Simulation summary

At the HSE12 level, tetragonal Ag9Cu(101) surface (P4/m, tetragonal) (10.1 Å thick layer) shows a calculated band gap of 0.00 eV. At the GGA-PBEsol level, a neutral Sb-on-In antisite (SbIn) in rhombohedral ordered In0.25Al0.75As0.5Sb0.5 (R3m, rhombohedral) (supercell of 32 atoms) (remark: doubtful) shows a net spin moment of the cell of 0.128 μB and a largest spin moment on one atom of 0.022 μB. According to SOGGA, the (100) surface of Ta2PtPd4 (C2/m) (8.9 Å film) has a work function of 4.52 eV. At the GGA-PBEsol level, triclinic KHSe3 (P-1, triclinic) shows a mean electron effective mass of 0.29 m_e. At the WC level, Mg substituting for Li in layered LiRhO2 (R-3m) (1 in 13) (remark: doubtful: it includes the strain energy of another functional's geometry) shows a substitution energy of 0.29 eV. According to HSE12s, orthorhombic Ir2Pt(001) surface (Cmcm, orthorhombic) (9.6 Å thick layer) (remark: doubtful: it includes the strain energy of another functional's geometry) has a surface energy of 2.94 J/m2. According to HSE, hexagonal Zr4InGeN2 (P-6m2, hexagonal) has a density of states within about 0.4 eV of the Fermi level of 0.362 states/eV per atom. According to r²SCAN, a neutral I vacancy defect (VI) in tetragonal Cs2ZrBr5I (I4mm, tetragonal) (36-site supercell, all Δμ = 0 relative to the elemental phases) has a formation energy of 2.68 eV. According to r²SCAN, an atomically thin sheet of monoclinic HfTiSnS6 (Cm, monoclinic) (thickness 1 layer) has an electron affinity of 5.67 eV. According to r²SCAN, orthorhombic Mg5Pt6Al (Immm, orthorhombic) has a density of states within about 0.4 eV of the Fermi level of 0.206 states/eV per atom. At the r²SCAN level, the (001) surface of Ti2Pt3 (Cmcm) (4.6 Å film) shows a density of states within about 0.2 eV of the Fermi level of 0.712 states/eV per atom. According to HSE06+D3, orthorhombic GaSeF (Pnnm, orthorhombic) has a lattice constant a of 5.246 Å, a lattice constant b of 12.02 Å, a lattice constant c of 3.795 Å, a density of 4.652 g/cm³, a mean distance to the nearest neighbour of 1.993 Å and a mean spacing of the layers of 6.012 Å. At the r²SCAN level, monoclinic Sr2SbAsO6 (C2/m, monoclinic) shows a formation energy of -2.19 eV/atom. At the HSE level, WMo3SSe7 (P3m1) shows a calculated widest gap near the Fermi level of 1.031 eV and a calculated gap between filled and empty levels of 1.031 eV. At the HSE level, tetragonal Ga2GeTe(110) surface (I-42d, tetragonal) (16.8 Å thick layer) shows an ionization energy of 4.93 eV. At the HSE level, tetragonal RhPt2(001) surface (I4_1/amd, tetragonal) (5.8 Å thick layer) shows a density of states within about 0.2 eV of the Fermi level of 1.163 states/eV per atom. According to HSE, Co3Ni4Cu (P4mm) (remark: doubtful: the cell isn't fully relaxed) has a density of states within about 0.4 eV of the Fermi level of 0.416 states/eV per atom, a spin polarisation near the Fermi level of -47.43 % and a largest spin moment on one atom of 2.175 μB. According to DFT-LDA, Au replacing Rh (AuRh) (14-fold site) in rhombohedral Rh3Ga4 (R-3m, rhombohedral) (sublattice concentration 1/12) has a density of states within about 0.4 eV of the Fermi level of 0.411 states/eV per atom. At the r2SCAN+rVV10 level, Au substituting for Pt in A15 Mo3Pt (Pm-3n) (1 in 8) shows a substitution energy of 1.10 eV. According to r²SCAN, an atomically thin sheet of monoclinic NbW2S5Te (Cm, monoclinic) (thickness 1 layer) (remark: doubtful) has a work function of 5.34 eV. According to PET-OMat-S (machine-learned potential), Y2Ni8SiGe (Immm) has a transverse speed of sound in a polycrystal of 2.978 km/s and an elastic Debye temperature of 413.0 K. According to r²SCAN, Co replacing Ni (CoNi) in nickel(II) aluminate spinel (with 25% cobalt) (remark: doubtful: the cells may differ in a second way, such as a distortion that only some of them made, so their differences needn't come from the stated change) has a density of states within about 0.4 eV of the Fermi level of 0.110 states/eV per atom. According to vdW-DF, cubic BaNbO3 (remark: doubtful) has a density of states within about 0.4 eV of the Fermi level of 0.295 states/eV per atom. According to HSE, rhombohedral ordered In0.5Ga0.5O(11-20) surface (R-3m, rhombohedral) (6.0 Å thick layer) has a calculated smallest direct gap of 0.282 eV. At the PET-OMat-S (machine-learned potential) level, RbMgP (P4/nmm) shows a volume of 27.4 Å³/atom. According to r2SCAN+D3(BJ), Br replacing Se (BrSe) (site 3 of 4) in trigonal ordered Hf0.75Ti0.25Se2 (P-3m1, trigonal) (sublattice concentration 1/24) has a substitution energy of -0.68 eV. At the r²SCAN level, Ca substituting for Mg in Mg2AuAg (P4/mmm) (1 in 16) shows a substitution energy of 0.13 eV. According to PET-OMat-S (machine-learned potential), InGa3N2Sb2 (C2) has a shear modulus (Hill average) of 43.01 GPa, a Young's modulus (Hill average) of 108.9 GPa and a Poisson's ratio (Hill average) of 0.266. According to HSE06+D3(BJ), Te substituting for Se in Ti3Se2 (I4/mmm) (1 in 10) has a density of states within about 0.4 eV of the Fermi level of 0.383 states/eV per atom. At the GGA-PBEsol level, a neutral La-on-Au antisite (site 1 of 3) in La2Au4GaSi3 (P-4m2) (30-atom cell) shows a density of states within about 0.4 eV of the Fermi level of 0.379 states/eV per atom. At the r²SCAN level, monoclinic Sc2AgGa2(010) surface (C2/m, monoclinic) (8.5 Å thick layer) shows a mean distance to the nearest neighbour of 2.646 Å, a distance between the film's outermost nuclei of 6.838 Å and a shortest distance between two atoms of 2.462 Å. At the r²SCAN level, monoclinic Ru3Co3Ni2Al4 (P2/m, monoclinic) shows a density of states within about 0.4 eV of the Fermi level of 0.833 states/eV per atom, a spin polarisation near the Fermi level of -19.15 % and a largest spin moment on one atom of 1.478 μB.